Ag3GeO4 (P-43n); DFT (r2SCAN); mean atoms-in-molecules (AIM) charge on Ag: 0.75 e; mean atoms-in-molecules (AIM) charge on Ge: 2.39 e; mean atoms-in-molecules (AIM) charge on O: -1.16 e
trigonal Mg$_2$In$_2$S$_5$ (P$\bar{3}$m1, trigonal); r2SCAN+rVV10; mean atoms-in-molecules (AIM) charge on Mg: 1.71 e; mean atoms-in-molecules (AIM) charge on In: 1.31 e; mean atoms-in-molecules (AIM) charge on S: -1.21 e
monoclinic CrAs$_4$ (C2/c, monoclinic); DFT (r2SCAN); mean atoms-in-molecules (AIM) charge on Cr: 0.95 e; mean atoms-in-molecules (AIM) charge on As: -0.24 e
tetragonal Ce$_2$SnH$_2$ (I4/mmm, tetragonal); DFT (r2SCAN); mean atoms-in-molecules (AIM) charge on Ce: 1.42 e; mean atoms-in-molecules (AIM) charge on Sn: -1.45 e; mean atoms-in-molecules (AIM) charge on H: -0.69 e